compound, space group, case, method, result, measured
α-Si3N4, -, ε_biax = +2% in the (0001) plane, DFT (PBEsol), unit-cell parameter a 7.945 Å; cell parameter along the c axis 5.590 Å; calculated density 3.049 g/cc; avg. NN distance rNN 1.750 Å; distance from silicon to the closest atom in its first coordination shell 1.741 Å; d_max from Si to its first coordination shell 1.771 Å, "unstrained Si3N4 (α, P31c): a = 7.752 Å (X-ray diffraction), density = 3.18 g/cm³ (x-ray diffraction)"
SnSiO4, C2, -, HSE06@PBE, calculated band-gap energy 4.66 eV, -